According to r2SCAN+rVV10 with HSE06 band edges, P4/nmm SnO(001) on P21/c La2Si2O7(011) has a VBO (SnO relative to La₂Si₂O₇) of 1.82 eV and a CBO (SnO relative to La₂Si₂O₇) of -4.89 eV.
According to r2SCAN+rVV10 with HSE06 band edges, a film of Zn₃P₂ (001) on cubic CdS (100) has a VBO (Zn₃P₂ relative to CdS) of 1.24 eV and a CBO (Zn₃P₂ relative to CdS) of 0.31 eV.
At the r2SCAN+rVV10 with HSE06 band edges level, a film of SnO₂ (101) on HfSiO₄ (110) shows a VBO (SnO₂ relative to HfSiO₄) of 0.31 eV and a CBO (SnO₂ relative to HfSiO₄) of -4.12 eV.
According to r2SCAN+rVV10 with HSE06 band edges, a film of CdSnAs₂ (110) on AlSb (110) (remark: not checked against measurements) has a VBO (CdSnAs₂ relative to AlSb) of -0.06 eV and a CBO (CdSnAs₂ relative to AlSb) of -1.42 eV.
At the r2SCAN+rVV10 with HSE06 band edges level, P-3m1 SrMg2N2(10-11) on P41212 SiO2(001) shows a VBO (SrMg₂N₂ relative to SiO₂) of 3.66 eV and a CBO (SrMg₂N₂ relative to SiO₂) of -0.95 eV.
According to r2SCAN+rVV10 with HSE06 band edges, a film of cubic SrZrO₃ (100) on IrP₃ (100) has a VBO (SrZrO₃ relative to IrP₃) of -2.31 eV and a CBO (SrZrO₃ relative to IrP₃) of 1.84 eV.
At the r2SCAN+rVV10 with HSE06 band edges level, a film of SrGeO₃ (111̄) on InN (101̄0) shows a VBO (SrGeO₃ relative to InN) of -2.48 eV and a CBO (SrGeO₃ relative to InN) of 2.10 eV.
At the r2SCAN+rVV10 with HSE06 band edges level, P2/c ScNbO4(010) on R-3m Ge4As2Te7(0001) shows a VBO (ScNbO₄ relative to Ge₄As₂Te₇) of -3.57 eV.